Computed values

Task: estimate the r2SCAN with HSE06's shift result for a-La0.38Hf0.27Al0.2Ti0.15Ox (remark: a learned potential made the glass).
Answer: calculated optical gap E_opt from Tauc extrapolation 4.68 eV and refractive index (633 nm) 2.027

Q: What does r2SCAN with HSE06's shift give for a-Te0.3Sb0.28Se0.22Si0.2 (remark: a learned potential made the glass)?
A: The refractive index (1550 nm) is 3.525.

Task: estimate the r2SCAN result for a-InGaAlOx (In:Ga:Al = 56:29:15) (remark: a learned potential made the glass).
Answer: DC dielectric constant 13.4

Task: estimate the r2SCAN+rVV10 result for a-Zr0.67Hf0.25Ta0.08Ox (remark: a learned potential made the glass).
Answer: mass density ρm 6.732 g/cm^3, Young's modulus E 126 GPa, mean number of nearest neighbours around a cation 6.41, avg. bond length 2.111 Å and energy of formation -3.62 eV atom⁻¹

Q: What does r2SCAN+rVV10 give for a-Sb0.49Se0.27Te0.24 (remark: a learned potential made the glass)?
A: The mass density ρm is 5.651 g/cm^3, the Young's modulus E is 21.9 GPa, the average coordination number is 2.64, the avg. bond length is 2.791 Å and the energy of formation is -0.0570 eV atom⁻¹.

Q: What does r2SCAN with HSE06's shift give for amorphous aluminum lanthanum silicon oxynitride (Al0.73La0.19Si0.08O0.616N0.616) (remark: a learned potential made the glass)?
A: The calculated optical gap E_opt from Tauc extrapolation is 4.22 eV and the refractive index (633 nm) is 2.003.

Q: What does r2SCAN with HSE06's shift give for a-Hf0.53Nb0.25La0.22Ox (remark: a learned potential made the glass)?
A: The calculated optical gap E_opt from Tauc extrapolation is 4.46 eV and the refractive index (633 nm) is 2.118.

Task: estimate the r2SCAN+rVV10 result for amorphous Zr64Al23Hf13 oxynitride with 14% N (remark: a learned potential made the glass).
Answer: mass density ρm 5.700 g/cm^3, Young's modulus E 143 GPa, mean number of nearest neighbours around a cation 5.92, avg. bond length 2.085 Å and energy of formation -3.26 eV atom⁻¹